Simulation summary

| crystal | symmetry | case | functional | remark | result |
|---|---|---|---|---|---|
| Cl-covered Si(100)-p(2×1) with all dimers doubly occupied (one Cl per dimer Si) | - | C atom (in CH3; bonded to 3 H, and to Si of the surface) of reacted AlMe3 (split into C2H6AlCl (with Cl from the slab, with no bond to the surface) and CH3 (on Si)), surface coverage 0.85 nm⁻² | r2SCAN ΔSCF on r2SCAN+rVV10 geometries | its lab check passed, but had no case like this; other products may be lower | C 1s XPS binding energy referred to the vacuum level of the surface before adsorption and calibrated to a single measured peak 289.40 eV |
| 2H-MoTe$_{2}$ (monolayer, free-standing), defect: NO_Te | - | - | r2SCAN+rVV10 | a lower bound, as the guest's own compounds aren't counted; not checked against measurements | zero-charge formation energy under molybdenum-rich conditions, with nitrogen from N$_{2}$ gas and oxygen from O$_{2}$ gas -0.22 eV; zero-charge formation energy under tellurium-rich conditions, with nitrogen from N$_{2}$ gas and oxygen from O$_{2}$ gas 0.12 eV |
| chlorine substituting for oxygen in amorphous indium gallium oxide with In:Ga = 3:1 | - | O site originally coordinated by two Ga at 1.84 and 1.88 Å and one In at 2.18 Å | r²SCAN | a learned potential made the glass; not checked against measurements; one site in one model; the ion has left its site, so it's more like an interstitial near a neutral vacancy; in a larger cell the conduction band may take its electrons | (+1/-1) transition level below the conduction band -0.84 eV |
| Cl-loss channel forming YCl$_{2}$(C$_{2}$H$_{4}$)⁻ in DEA to gaseous YCl$_{3}$(C$_{2}$H$_{4}$) | - | - | B2GP-PLYP-D3(BJ)//ωB97X-D3(BJ) | not checked against measurements | 0 K thermochemical limit for the reaction 3.09 eV |
| amorphous HfO$_{2}$ surface with 6.7 F atoms per nm² | - | reaction SiMe3(NMe2) → SiMe3* + NMe2* (SiMe3(NMe2) = (dimethylamino)trimethylsilane), in-plane cell area 1.19 nm² | r2SCAN+rVV10 | this method missed its lab check on barriers; a lower path may exist; one patch of a glass that a learned potential made; the slab has a lower form | E$_{a}$ from the adsorbed state 1.46 eV; transition-state energy referenced to the reactants at infinite separation -0.10 eV |
| antipolar orthorhombic (Pbca) ZrO2 with Ce on 12.5% of the cation sites, with the dopants filling adjacent cation planes in turn, normal to the polar phase's c axis | - | fully relaxed Zr$_{28}$Ce$_{4}$O$_{64}$ supercell | r2SCAN+rVV10 | - | mean net Bader charge of Ce 2.41 e; mean net Bader charge of Zr 2.69 e; mean net Bader charge of O -1.33 e |
| gas-phase reaction IrF4 → IrF3 + F | - | - | r2SCAN+rVV10//PBE0-D3(BJ) | not checked against measurements | ΔH_298K of reaction 425.0 kJ/mol |
| amorphous InGaZnO_x (In/Ga/Zn molar ratio 1/3/6) | - | O atom (bonded to 1 In, 1 Ga and 2 Zn at 1.84 to 2.19 Å), pristine structure from quench run 1 | r²SCAN | such values missed their lab check; a learned potential made the glass; the sign means little, as η is near 1 | oxygen-17 quadrupolar coupling C_Q -3.76 MHz; quadrupole asymmetry parameter η 0.98 |
| amorphous InGaZnO4 | - | In atom (bonded to 5 O; to 6 O without the defect; 2.51 Å from the defect) at an O vacancy (charge +2; the missing O was bonded to 3 In and 1 Zn; nearest metals In at 2.2 Å, In at 2.4 Å, Zn at 2.5 Å, In at 2.5 Å and Zn at 3.1 Å) | LAK on r2SCAN geometries | such values missed their lab check, which had only other elements; a learned potential made the glass | C_Q (e²qQ/h) of ¹¹⁵In 257 MHz |
| carbon | Fd-3m | O$_{C}$-Ge$_{C}$ pair, charge state -2 | r²SCAN | such values missed their lab check | C 1s BE(defective) − BE(pristine), initial state only, 2-atom mean for the lower-valued of 2 kinds of site at 2.8 Å from the defect centre -1.97 eV; average initial-state C 1s core-level shift (CLS, binding-energy scale) from pristine bulk for 3 atoms in the shell 2.8 Å from the defect center, higher in value of the shell's 2 environments -1.67 eV; initial-state C 1s core-level binding energy shift relative to the pristine crystal for an atom 3.1 Å from the defect center -1.62 eV; initial-state chemical shift of the C 1s binding energy with respect to the defect-free host, averaged over 2 atoms located 3.2 Å from the center of the defect -1.27 eV |
| free pair of neutral xenon and osmium atoms | - | pair potential normalized to the Coulomb repulsion of the bare nuclei, lowest electronic state obtained | scalar-relativistic r2SCAN | not checked against measurements; lacks spin-orbit coupling, which matters here | screening function at an interatomic distance of 1.2 Å 0.00284; screening function at an interatomic distance of 1.3 Å 0.00202; screening function at an interatomic distance of 1.4 Å 0.00143; screening function at an interatomic distance of 1.5 Å 0.00101; screening function at an interatomic distance of 1.6 Å 0.000712; screening function at an interatomic distance of 1.8 Å 0.000346 |
| Cu2O(100) with 5.6 bridging OH per nm² (a model of copper's native oxide) | - | reaction O-H* + Ru(acac)2(CO)2 → O-Ru(acac)(CO)2* + Hacac (Ru(acac)2(CO)2 = bis(acetylacetonato)dicarbonylruthenium), 1.43 nm² cell | r2SCAN+rVV10 | this method missed its lab check on barriers; a higher saddle may lie on the way; an unconfirmed saddle | E$_{a}$ from the adsorbed state 1.20 eV; transition-state energy referenced to the reactants at infinite separation 0.06 eV |
| elementary step CH$_{3}$CH* + O* → CH$_{3}$C* + OH* on Cu(111) | - | - | optB88-vdW//rev-vdW-DF2 | the same calculation in rev-vdW-DF2 missed its lab check | activation barrier with respect to the separately adsorbed reactants 0.95 eV |
| α-cristobalite SiO2(101) with 4.9 single silanols per nm² | - | band of the Hf-Cl stretch of Cl bonded to Hf (one mode per cell) at the reacting site after the step O-HfCl3* + H2O → O-HfCl2(OH)* + HCl (earlier: HfCl4 binds at O-H and loses Cl as HCl), 1.6 nm² cell | GGA-PBEsol | such values missed their lab check in r2SCAN+rVV10; the product may have lower forms; less sure, as it couples to atoms that were held | band position (harmonic approximation) 370 cm-1 |
| Ge(110)-Cl surface | - | reaction GeH4(g) + Cl* → H* + GeH3Cl(g) (exchange with a surface group; the two bonds swap partners) at a surface Ge atom, in-plane supercell area 1.36 nm² | HSE06-D3(BJ)//r2SCAN+rVV10 | not checked against measurements; includes the strain of a crowded layer | activation barrier from the adsorbed state 1.90 eV; apparent barrier referenced to separated reactants 1.71 eV; E$_{a}$,rev (from adsorbed products) 0.90 eV |
| amorphous Ga-Zn-O with Ga:Zn = 2:1 | - | O atom (bonded to 2 Ga and 1 Zn; 2.82 Å from the defect) at interstitial H (charge -1; as a hydroxyl; nearest metals Ga at 2.4 Å, Ga at 2.4 Å, Ga at 2.5 Å, Ga at 2.5 Å and Ga at 2.6 Å) | HSE06 on r2SCAN geometries | such values missed their lab check; a learned potential made the glass; metals trap two of the electrons, and in HSE06 such forms are almost never as stable as charge +1 | oxygen-17 quadrupolar coupling C_Q 5.30 MHz |
| adsorbed CHC on Si-terminated Mo$_{3}$Si(110) | - | - | rev-vdW-DF2 | this method missed its lab check | formation energy relative to CH$_{4}$(g) and H$_{2}$(g) 2.81 eV |
| gas-phase dissociative ionization e⁻ + RhCp(CO) → RhCp + CO⁺ + 2 e⁻ | - | - | ωB97M-V//ωB97X-D3(BJ) | not checked against measurements; a ground state's spin is unsure | 0 K thermochemical limit for the reaction 15.91 eV |
| the reaction Ta(N(CH3)2)2(NH)* → Ta(N(CH3)2)2N* + H* on N-terminated ε-TaN(10-11) | - | - | r2SCAN+rVV10//rev-vdW-DF2 | this method puts whole depositions too far uphill | ΔE$_{r}$ (each adsorbed species calculated separately) -0.86 eV |
| Y$_{2}$O$_{3}$ (bixbyite), (111) surface, no adsorbates | - | reaction Y* + Ga(CH3)3(g) → [1 Ga in Y's place]* + Y(CH3)3(g) at a top Y atom (originally bonded to 5 O), 1.94 nm² slab cell | rev-vdW-DF2//r2SCAN+rVV10 | not checked against measurements | ΔE$_{conv}$ 5.62 eV |
| Pca2₁ HfO$_{2}$ with Y on 6.25% and Ta on 6.25% of the cation sites | - | zero stress, single Hf$_{28}$Y$_{2}$Ta$_{2}$O$_{64}$ SQS cell, homogeneous polarization switching with polar and spacer layers interchanged | r²SCAN | not checked against measurements | energy of the switched state relative to the initial state, with the dopant sites unchanged -1.9 meV per formula unit; half of the polarisation reversal 2P_s along the c-axis 51.5 μC cm⁻² |
| (100) surface of Si$_{0.5}$Ge$_{0.5}$ in the 2×1 reconstruction with one H at each end of every dimer | - | etch step (*Ge)2(*GeH)SiF + HF(g) → (*Ge)(*GeH)SiF2 + *GeH (HF breaking the Si-Ge back bond), Si site with initial bond lengths Si-F 1.61 Å and Si-Ge 2.38, 2.39, 2.45 Å, breaking the 2.39 Å bond, 1.22 nm² cell | transition-state theory on HSE06-D3(BJ)//r2SCAN+rVV10 with a ωB97M-V cluster correction | r2SCAN+rVV10 missed its lab check on barriers; one random arrangement of the alloy | log10 reaction rate (s⁻¹ per free site, from gas, 1 Torr, 25 °C) -18.5; log10 reaction rate (s⁻¹ per free site, from gas, 1 Torr, 250 °C) -9.2; log10 reaction rate (s⁻¹ per free site, from gas, 1 Torr, 600 °C) -4.2; log10 of the rate constant in s⁻¹ for passage from the adsorbed state through the TS at 25 °C -14.2; log10 of the rate constant in s⁻¹ for passage from the adsorbed state through the TS at 250 °C -2.9; log10 of the rate constant in s⁻¹ for passage from the adsorbed state through the TS at 600 °C 3.1 |
| orthorhombic Pca2₁ Hf$_{0.5}$Zr$_{0.5}$O$_{2}$ | - | (001) layer strained biaxially by +3%, random alloy modelled by a single Hf$_{16}$Zr$_{16}$O$_{64}$ SQS, no domain walls, long axis as 1 and polarization direction as 3, fluorite taken as the nonpolar reference | GGA-PBEsol | not checked against measurements | elastic stiffness C$_{11}$ 167 GPa; elastic stiffness C$_{22}$ 338 GPa; elastic stiffness C$_{33}$ 324 GPa; elastic stiffness C$_{23}$ 98 GPa; elastic stiffness C$_{13}$ 47 GPa; elastic stiffness C$_{12}$ 34 GPa |
| amorphous TiO2 with 4.1 OH per nm² | - | bis(ethylcyclopentadienyl)ruthenium adsorbed on a full inhibitor layer of 3-hexyne (bound by hexyne + H* → C6H11*; 2.7 per nm²), 1.46 nm² cell | HSE06-D3(BJ)//r2SCAN+rVV10 | not checked against measurements; one patch of a glass that a learned potential made | adsorption energy for molecular (undissociated) adsorption, negative if favorable -0.70 eV |